First-principles data

With MACE-MPA-0 (machine-learned potential), we obtain for InCo₄Fe₂Sb [R3̄m] a lowest zone-center optical phonon frequency (negative if imaginary) of 80.03 cm-1.
With DFT-PBE, we obtain for SnGeO₃ [R32] a lowest zone-center optical phonon frequency (negative if imaginary) of -78.78 cm-1.
Calculations on CaBaH₄ [Pmn2₁] with PET-OMat-S (machine-learned potential) yield a lowest zone-center optical phonon frequency (negative if imaginary) of 60.62 cm-1.
Calculations on FeBi₂ScO₆ [R3] (+1.5% uniaxial strain along [0001], other dimensions held) with PET-OMat-S (machine-learned potential) (remark: not the ground state) yield a lowest zone-center optical phonon frequency (negative if imaginary) of 77.81 cm-1.
Calculations on rocksalt SnSb (-0.5% uniaxial strain along [001]) with DFT-PBEsol yield a lowest zone-center optical phonon frequency (negative if imaginary) of 84.52 cm-1.
Calculations on Mg₂Na₄SeS₃ [Fmm2] (+4.5% uniaxial strain along [010], other dimensions held) with DFT-PBEsol yield a lowest zone-center optical phonon frequency (negative if imaginary) of 79.91 cm-1, a mean electronic dielectric constant ε_∞ of 3.604 and a directionally averaged long-wavelength refractive index of 1.898.
Calculations on AlBNP [P3m1] (on the lattice of GaBNP) with DFT (LDA) yield a lowest zone-center optical phonon frequency (negative if imaginary) of 182.8 cm-1.
Calculations on K₃Cl₂Br [I4/mmm] (+1% uniaxial strain along [110]) with DFT-PBEsol yield a lowest zone-center optical phonon frequency (negative if imaginary) of 39.27 cm-1.
With PET-OMAD-S (machine-learned potential), we obtain for Hg₃BeS₃Se [R3m] a lowest zone-center optical phonon frequency (negative if imaginary) of 15.03 cm-1.
Calculations on BeSO4 [I-4] with DFT-PBE yield a lowest zone-center optical phonon frequency (negative if imaginary) of 163.9 cm-1 and a mean electronic dielectric constant ε_∞ of 2.368.
Calculations on rhombohedral TiBaO₃ (+1.2% biaxial strain in the (0001) plane) with rigid-ion Morse (force field) (remark: doubtful) yield a lowest zone-center optical phonon frequency (negative if imaginary) of 182.7 cm-1.
Calculations on ZnMgO₂ [P3m1] (+1.5% shear strain between [1-100] and [11-20]) with rigid-ion Morse (force field) yield a lowest zone-center optical phonon frequency (negative if imaginary) of 133.7 cm-1.
Calculations on 2H-SiGe with DFT-PBEsol yield a lowest zone-center optical phonon frequency (negative if imaginary) of 67.68 cm-1.
With SevenNet-0 (machine-learned potential), we obtain for Ge₂HfTiO₆ [Fm3̄m] a lowest zone-center optical phonon frequency (negative if imaginary) of -296.4 cm-1.
Calculations on Ge₂ZrSiN₄ [I4̄] with PET-OMAD-S (machine-learned potential) yield a lowest zone-center optical phonon frequency (negative if imaginary) of -264.8 cm-1.
Calculations on TiGeO4 [Cmmm] with DFT-PBEsol yield a lowest zone-center optical phonon frequency (negative if imaginary) of 111.1 cm-1.